[DFT-PBEsol] Zr₂PdPtGe₂ [Pmc2₁]: density of electronic states g(E) within roughly 0.4 eV on either side of the Fermi level = 0.297 states/eV per atom
[TM] VSn₃S₇Se [P3m1]: density of electronic states g(E) within roughly 0.4 eV on either side of the Fermi level = 0.307 states/eV per atom, electron spin polarization in an energy window around E_F = 74.07 %, max. atomic spin moment m_s = 1.411 μB
[OFR2] CrZr2NbN4 [I-4m2], spins alternating (101) planes: density of electronic states g(E) within roughly 0.4 eV on either side of the Fermi level = 0.390 states/eV per atom, max. atomic spin moment m_s = 2.803 μB
[DFT-PBEsol] TaNb₂MoCo₈ [P3m1]: density of electronic states g(E) within roughly 0.4 eV on either side of the Fermi level = 1.490 states/eV per atom, electron spin polarization in an energy window around E_F = -4.60 %, G_VRH = 110.8 GPa, Young's modulus (Voigt–Reuss–Hill average) = 290.7 GPa, C11 = 427.0 GPa, C12 = 154.6 GPa
[DFT-PBEsol] Nb₄CrB₆ [Cmmm]: density of electronic states g(E) within roughly 0.4 eV on either side of the Fermi level = 0.357 states/eV per atom, electron spin polarization in an energy window around E_F = 16.35 %, max. atomic spin moment m_s = 1.299 μB
[DFT-PBEsol] RuZr5N5 [C2/m], -1.5% uniaxial strain along [100]: density of electronic states g(E) within roughly 0.4 eV on either side of the Fermi level = 0.533 states/eV per atom, uniaxial tensile stress (negative in compression) = -3.688 GPa
[r2SCAN+SOC] ScRhPb [Pnma]: density of electronic states g(E) within roughly 0.4 eV on either side of the Fermi level = 0.471 states/eV per atom
[DFT-PBEsol] Cs2LiOsC6N6 [Fm-3m]: density of electronic states g(E) within roughly 0.4 eV on either side of the Fermi level = 0.349 states/eV per atom, electron spin polarization in an energy window around E_F = -34.83 %, max. atomic spin moment m_s = 0.613 μB
[DFT-PBEsol] Al₃Sb₂As [Cmcm], [001] axis strained uniaxially by -1.2%: density of electronic states g(E) within roughly 0.4 eV on either side of the Fermi level = 0.340 states/eV per atom, E(ε) − E(0) = 0.706 meV atom⁻¹, uniaxial tensile stress (negative in compression) = -0.946 GPa
[DFT-HSE06] Ba5As3 [P63/mcm], +4.5% biaxial strain in the (0001) plane, other dimensions held: density of electronic states g(E) within roughly 0.4 eV on either side of the Fermi level = 0.303 states/eV per atom
[DFT-PBEsol] ordered In₀.₈₇₅Al₀.₁₂₅As [Pmmm] (remark: doubtful: the cells may differ in a second way, such as a distortion that only some of them made, so their differences needn't come from the stated change): density of electronic states g(E) within roughly 0.4 eV on either side of the Fermi level = 0.447 states/eV per atom
[vdW-DF3-opt2] TaTi3SiC2 [Cmcm]: density of electronic states g(E) within roughly 0.4 eV on either side of the Fermi level = 0.417 states/eV per atom
[DFT-PBEsol] GeZr₆C₆Sn [R3m]: density of electronic states g(E) within roughly 0.4 eV on either side of the Fermi level = 0.267 states/eV per atom
[mBEEF] W₂Mo₂CrC₅ [Pm], ordered Amm2 structure with 0% unlike-atom pairs: density of electronic states g(E) within roughly 0.4 eV on either side of the Fermi level = 0.226 states/eV per atom
[HSE12] BaFePtP₂ [F222]: density of electronic states g(E) within roughly 0.4 eV on either side of the Fermi level = 0.306 states/eV per atom, max. atomic spin moment m_s = 3.147 μB
[DFT-PBEsol] Ga₂Al₄N₃As₃ [Cm], [010] axis strained uniaxially by -1%: density of electronic states g(E) within roughly 0.4 eV on either side of the Fermi level = 0.128 states/eV per atom, E(ε) − E(0) = 0.735 meV atom⁻¹, uniaxial tensile stress (negative in compression) = -1.226 GPa